DFT results

compound & space group & theory & Im ε_inter at ħω = 3 eV & Im ε_inter at ħω = 5 eV \\
\hline
monoclinic Sc6Sb2TeSe3 & C2/m & r²SCAN & 8.9 & 7.6 \\